At the rVV10 level, SnPt2S2Se4 [No. 8] shows a G_VRH of 24.84 GPa, an isotropic Young's modulus in the Voigt–Reuss–Hill (VRH) scheme of 62.50 GPa and a ν_VRH of 0.258.
According to OFR2, VNi5 [C2/m] (+1.5% uniaxial strain along [001]) has a calculated electronic band gap of 0.0 eV.
At the MACE-MPA-0 (machine-learned potential) level, Ba5Sb2OS [P4/mmm] (remark: without LO-TO splitting) shows a highest Γ-point phonon frequency of 243 1/cm.
According to r2SCAN+D3(BJ), Bi3S3O2 [No. 139] (+3% strain along [100], no Poisson relaxation) has a calculated electronic band gap of 0.4 eV.
At the PET-OMat-S (machine-learned potential) level, CoFeSb [P4/nmm] shows a volume per atom of 15 A^3/atom.
At the Tersoff (force field) level, ordered Ge0.25Si0.75 [No. 51] shows a volume per atom of 21 A^3/atom.
At the PET-OMAD-S (machine-learned potential) level, TiHfNbC3 [No. 44] shows a G_VRH of 159.7 GPa, an isotropic Young's modulus in the Voigt–Reuss–Hill (VRH) scheme of 397.9 GPa, a ν_VRH of 0.246, a speed of sound (longitudinal, polycrystalline) of 7.301 km s⁻¹, an aggregate shear-wave velocity VS of 4.237 km s⁻¹ and a ΘD (elastic) of 628.3 K.
According to PBEsol, MgZn2In2Se6 [P1] (-2% biaxial strain in the (100) plane) has a lowest ω_opt(Γ) (< 0 if imaginary) of 41.90 1/cm.
At the MACE-MPA-0 (machine-learned potential) level, WAu3 [P4/nmm] shows an enthalpy of formation of 0.2 eV atom⁻¹.
At the PET-MAD-S 1.6 (machine-learned potential) level, ordered Sb2S0.5Se2.5 [No. 12] shows a volume per atom of 29 A^3/atom.
At the PBEsol level, KInC2O6 [No. 148] (ε_biax = +0.8% in the (0001) plane) shows a static relative permittivity of 7.
According to r2SCAN, ZnIn2HfO6 [No. 146] has a lowest ω_opt(Γ) (< 0 if imaginary) of 108.0 1/cm, a one-third of the trace of the high-frequency dielectric tensor of 4.350, a long-wavelength refractive index n∞ averaged over polarisation directions of 2.086 and a double refraction (ne − no) of -0.074.